DFT results

r2SCAN ΔSCF on r2SCAN+rVV10 geometries predicts that a surface Co atom (bonded to 9 Co, and to Cl of the adsorbate; 0.1 Å above the adsorbate-free surface's top heavy atom; one of 3 alike) beside adsorbed atomic Cl on pristine Co(0001) (adsorbate coverage of 1.19 per nm²) (remark: its calibration, in a metal, may not carry over; about the mean of a spin-split line) has a Co 2p3/2 BE (vs. E_F, one-point calibration to experiment) of 778.25 eV.